Calculated properties

## TaNb2Mo9 [Immm]
optB88-vdW results
remark: doubtful: it includes the strain energy of another functional's geometry
energy relative to the composition-weighted average of NbMo3 and TaMo3 in their Fm-3m forms: -0.211 meV/atom